{"formula": "BeCdGe2Sb4", "sg": "I-4", "case": "(110)-oriented surface", "xc": "DFT (r2SCAN)", "surface energy per unit area [J/m2]": 0.6}
{"formula": "Rb2CuTaTe4", "sg": "Fddd", "case": "(001) surface", "xc": "DFT (r2SCAN)", "surface energy per unit area [J/m2]": 0.1}
{"formula": "Ag2CuAsS4", "sg": "I-4", "case": "(001)-oriented surface", "xc": "DFT (r2SCAN)", "surface energy per unit area [J/m2]": 0.3}
{"formula": "Al2Te3 (aluminum telluride)", "sg": "Cc", "case": "(010)-oriented surface", "xc": "r2SCAN+rVV10", "remark": "perhaps lowered by a distortion", "surface energy per unit area [J/m2]": 0.5}